First-principles data

[r2SCAN] cubic B6Co21Mn2 [Fm-3m, no. 225]: Mn-projected mean phonon frequency = 197 cm^-1, Co-projected mean phonon frequency = 211 cm^-1, B-projected mean phonon frequency = 485 cm^-1